Simulation summary

Cs2GeCl3Br (I4mm), on the lattice of Cs2SnCl3Br | r²SCAN+D3(BJ) | hole effective mass (harmonic mean over directions): 0.367 m0
CSe2 (Pbcn), pressure: 6 GPa | r²SCAN+D3(BJ) (remark: doubtful) | hole effective mass (harmonic mean over directions): 0.379 m0
brownmillerite Sr2In2O5 (Ima2), -1.5% uniaxial strain along [010], other dimensions held | PBEsol (remark: doubtful) | hole effective mass (harmonic mean over directions): 0.717 m0
In2AlGaSe6 (P1), under uniaxial strain of +2.25% in the [001] direction, other dimensions fixed | r2SCAN (remark: doubtful) | hole effective mass (harmonic mean over directions): 0.498 m0
BaGe3O4 (P-62c), lattice fixed to that of BaSn3O4 | r²SCAN+rVV10 | hole effective mass (harmonic mean over directions): 1.076 m0
BeAg2SiS4 (C2), C2 order | PBEsol (remark: doubtful) | hole effective mass (harmonic mean over directions): 0.789 m0
Cs2HgSe2 (C2/m), +2.4% biaxial strain in (001), no Poisson relaxation | WC | hole effective mass (harmonic mean over directions): 1.071 m0 | average in-plane stress (tensile positive): 0.774 GPa
LiAg2InCl6 (R3), on the lattice of LiAg2BiCl6 | r2SCAN (remark: doubtful) | hole effective mass (harmonic mean over directions): 3.312 m0